Calculations on hexagonal Be₃N₂ with r²SCAN+D4 (remark: without LO-TO splitting) yield a maximum zone-center phonon frequency (no LO-TO splitting) of 1134 cm⁻¹.
With PET-MAD-S 1.6 (machine-learned potential), we obtain for ordered Rb₀.₂₅K₀.₇₅IBr₀.₅Cl₀.₅ (space group P1) a Hill shear modulus of 5.21 GPa, a VRH Young's modulus of 13.66 GPa, an ω_max(Γ) of the simulation cell of 183.4 cm⁻¹, a ν_H of 0.310, a longitudinal sound velocity v_l (polycrystalline) of 2.423 km s⁻¹ and a speed of sound (shear waves, polycrystal) of 1.272 km s⁻¹.
With r²SCAN+D3(BJ), we obtain for LiCa₂NS (space group P4/mmm) a formation energy of -1.50 eV per atom.
With evGW0@r²SCAN, we obtain for Hg₂Be₃S₅ (space group R3m) a calculated bandgap energy of 1.98 eV.
With DFT (r2SCAN), we obtain for TiMo₂CN₂ (space group Cm) a DOS near E_F (about ±0.2 eV) of 0.159 states/eV per atom.
With hybrid DFT (HSE06), we obtain for Mg₉InSi₂ (space group P4/mmm) a calculated bandgap energy of 0.00 eV.
With DFT-PBEsol, we obtain for Hf₅ZrGa₃O₃ (space group Cm) a formation energy of -1.41 eV per atom.
With TM, we obtain for V₃Mo₃Sn₂ (space group R32) a DOS near E_F (about ±0.2 eV) of 0.475 states/eV per atom.
Calculations on YGaAlAs₃ (space group C222₁) with DFT-PBEsol yield a formation energy of -0.46 eV per atom.
Calculations on TiMo2TaSi4 (space group Pmm2) (+3% uniaxial strain along [010]) with DFT (r2SCAN) yield a DOS near E_F (about ±0.2 eV) of 0.421 states/eV per atom, a strain energy of 10.64 meV per atom and a tension-positive uniaxial stress of 7.692 GPa.
With DFT-PBEsol, we obtain for ordered Ta₀.₅Nb₀.₅Ru₂Pt (space group I4/mmm) an elastic constant C33 of 441.6 GPa, an elastic constant C44 of 231.6 GPa, a ν_H of 0.258, a longitudinal sound velocity v_l (polycrystalline) of 5.946 km s⁻¹, a speed of sound (shear waves, polycrystal) of 3.394 km s⁻¹ and an elastic Debye temperature θ_D of 460.1 K.
With DFT-PBEsol, we obtain for Sc₂Au₂CdCu (space group I4/mmm) a compression modulus of 116 GPa.
With SevenNet-0 (machine-learned potential), we obtain for HfCo₃Al₂ (space group P4/mmm) a Hill shear modulus of 51.63 GPa, a VRH Young's modulus of 141.1 GPa, an elastic constant C11 of 247.0 GPa, an elastic constant C12 of 161.6 GPa, an elastic constant C13 of 157.4 GPa and an elastic constant C33 of 177.3 GPa.
With r²SCANh, we obtain for stannite-type Cu₂ZnGeS₄ a calculated smallest valence-to-conduction band gap at the same k-point of 1.538 eV. Experimentally, Cu2ZnGeS4 (I-42m) has a band gap of 2.25 eV (stannite, 300 K, direct).
With hybrid DFT (HSE06), we obtain for Cu2IrHg (space group P4/mmm) (on the lattice of Cu2IrZn) (remark: without LO-TO splitting) a maximum zone-center phonon frequency (no LO-TO splitting) of 259 cm⁻¹.
With DFT (LDA), we obtain for Ag4AuSn (space group C2) (-2.4% uniaxial strain along [001]) a cell volume per atom of 17.2 Å³/atom.